First-principles data

r²SCAN+rVV10 gives amorphous (La2O3)0.77(Lu2O3)0.23 (remark: a learned potential made the glass; this method failed its lab check; its conductivities tend to be low) a kAF (T = 100 K) of 0.436 W/(m·K), a kAF (T = 150 K) of 0.558 W/(m·K), a kAF (T = 200 K) of 0.633 W/(m·K), a kAF (T = 250 K) of 0.680 W/(m·K), a kAF (T = 400 K) of 0.746 W/(m·K) and a kAF (T = 500 K) of 0.764 W/(m·K).